DFT results

| crystal | space group | functional | remark | energy of mixing ΔE_mix (reference states: Zn₃Ga₅ and Zn₃Al₅, both in space group R3̄m) [meV per atom] |
|---|---|---|---|---|
| Zn3AlGa4 | R-3m | r2SCAN+D3(BJ) | doubtful: it includes the strain energy of another functional's geometry | 10.10 |